Calculated properties

At the GGA-PBEsol level, the V-W-Cu-Pt compound VWCuPt [Pmmm, no. 47] shows a compression modulus of 256 GPa.
According to vdW-DF, ordered BaZnSi0.5Sn0.5 [P-6m2, no. 187] has a compression modulus of 35 GPa.
According to r²SCAN, the Cd-Pt-Ag compound Cd2PtAg [Pmmm, no. 47] has a compression modulus of 114 GPa.
According to DFT-LDA, Y2SiTe [P4/mmm, no. 123] has a compression modulus of 77 GPa.